First-principles data

Within r2SCAN+rVV10, orthorhombic HfO₂ (Pbcn, nonpolar) doped with 3.12 cation% La and 1.56 anion% H (zero pressure, one Hf₃₁LaO₆₃H SQS) is found to have an effective CN of La of 6.2, a mean interatomic distance from La to its bonded neighbors of 2.346 Å, an effective CN of Hf of 5.8, a mean interatomic distance from Hf to its bonded neighbors of 2.080 Å, an effective CN of O of 2.9 and a mean interatomic distance from O to its bonded neighbors of 2.083 Å.
Within r2SCAN+rVV10, polar orthorhombic (Pca21) Hf0.5Zr0.5O2 with La on 6.25% of the cation sites and Ta on 6.25% of the cation sites (clamped to the polar phase's (001) plane at 0% biaxial strain, in its own lowest orientation, one quasi-random Hf14Zr14La2Ta2O64 cell) is found to have an effective CN of La of 6.8, a mean interatomic distance from La to its bonded neighbors of 2.372 Å, an effective CN of Hf of 6.7, a mean interatomic distance from Hf to its bonded neighbors of 2.134 Å, an effective CN of Zr of 6.7 and a mean interatomic distance from Zr to its bonded neighbors of 2.148 Å.
perovskite BaTiO₃:La,N (1 La_Ba + 1 N_O per 8 f.u.) (stress-free Cm structure, most stable atomic arrangement found) was studied in r2SCAN+rVV10 (remark: not checked against measurements), where its effective coordination number (ECN) of lanthanum equals 11.2, its largest deviation of La from its ideal lattice site equals 0.19 Å, its ⟨Ti–X⟩ bond length equals 1.961 Å, its shortest Ti–X bond (X = any bonded atom) equals 1.813 Å, its effective coordination number (ECN) of titanium equals 5.4 and its largest deviation of Ti from its ideal lattice site equals 0.22 Å.